Within r²SCAN+U, LaW4O12 [Im-3m] is found to have a site moments (W) of 0.09 μB.
Within r²SCAN+rVV10, Tl3InCr2Se6 [C2/m] is found to have a site moments (In) of 0.04 μB and a site moments (Cr) of 2.98 μB.
FeRh2Pt [I-4m2] was studied in r2SCAN, where its site moments (Fe) equals 3.39 μB and its site moments (Pt) equals 0.24 μB.
Within r²SCAN+rVV10, In2Pu2Br7 [Cmmm] is found to have a site moments (Pu) of 5.21 μB.
Within r2SCAN, Pt2MnSi [Cmcm] is found to have a site moments (Pt) of 0.09 μB, a site moments (Mn) of 4.09 μB and a site moments (Si) of -0.04 μB.
KYb(NH2)4 [C2/c] was studied in r2SCAN, where its site moments (Yb) equals 0.89 μB.
TiCoPtIn [F-43m] was studied in r2SCAN, where its site moments (Ti) equals 0.11 μB, its site moments (Co) equals 1.75 μB and its site moments (Pt) equals 0.16 μB.
Tl2UCl5F [Cm] was studied in r²SCAN+rVV10, where its site moments (U) equals 1.59 μB.